Calculated properties

According to PBEsol0, KNaTl2Cl8 (I-4) (remark: doubtful: it includes the strain energy of another functional's geometry) has an E_mix (ref. KTlCl4 and NaTlCl4, both I41/a) of 5.347 meV atom⁻¹.